Compound; Space group; Functional; Remark; E_mix (ref. YAgSeTe and YAgSTe, both R3̄m) [meV per atom]
Y₄Ag₄SeS₃Te₄; Cm; LDA; doubtful: it includes the strain energy of another functional's geometry; 3.508